Simulation summary

- TlAl2ClF6 (P4bm, tetragonal): r²SCAN crystallographic density Dx 4.73 g/cc, ΔE vs. competing phases 63 meV per atom, cohesive energy (E_coh) 4.85 eV per atom
- matlockite-type SrBrF (P4/nmm): PBE0 E_f -3.26 eV per atom
- ordered Cs1.5Rb1.5TaTe5 (P-62m, hexagonal): r2SCAN+rVV10 volume per atom 38.0 Å³/atom
- Ba7Co2O10 (Cmce): r²SCAN max. atomic moment 2.59 Bohr magnetons, μ_0M_s 0.00 T
- TiNb3WC5 (R3m, rhombohedral): GGA-PBE compression modulus 303 GPa
- CeTcAl2 (Cmcm): GGA-PBE magnetization M 0.00 μ_B/atom
- TlCr2F6 (C2, monoclinic): r2SCAN+U magnetization M 0.00 μ_B/atom
- KNbVF6 (Pmmm): r2SCAN+U+rVV10 crystallographic density Dx 3.47 g/cc, ΔE vs. competing phases 133 meV per atom
- Li4CrF6 (Cmmm, orthorhombic): r2SCAN+U crystallographic density Dx 2.95 g/cc
- Zn5(ClO4)(NO3)9 (P1, triclinic): r2SCAN+rVV10 E_f -0.57 eV per atom
- (Se4S4)(Cl2)4 (I4, tetragonal): r2SCAN+D4 E_f -0.06 eV per atom
- SrGdAu2Sb2 (P63/mmc, hexagonal): r2SCAN+rVV10 G 33 GPa, modulus of elasticity 85 GPa